DFT results

Within PBEsol, AlN (-1% biaxial strain parallel to (10-10)) is found to have an average electron effective mass of 0.30 m₀.

Within PBEsol, Cs2ZnF4 (I4/mmm) (at 2 GPa) is found to have a volume of 17.7 Å³/atom.